Computed values

1. ordered Zr0.5Ti0.5Se3 (P-1): r²SCAN (remark: doubtful: it includes the strain energy of another functional's geometry) formation energy -1.08 eV per atom
2. AlMo4GeC2 (P-6m2), keeping the Nb4AlGeC2 lattice: HSE bulk modulus 146 GPa
3. MoLu6O12 (R-3), keeping the Sc6MoO12 lattice: GGA-PBEsol shear modulus (Hill average) 87.33 GPa, Young's modulus (Hill average) 235.8 GPa, elastic constant C11 388.6 GPa, elastic constant C12 243.9 GPa, elastic constant C13 174.3 GPa
4. ScBa2O4 (I4/mmm): SevenNet-l3i5 (machine-learned potential) lowest optical phonon at the zone centre (negative if imaginary) 72.94 cm⁻¹